Computed values

Formula  Space group  Case  Method  Computed band-gap energy [eV]
Ni₂CaSb₂O₄Se₂  I4/mmm  ε_[110] = +2.4%, uniaxial  OFR2  0.00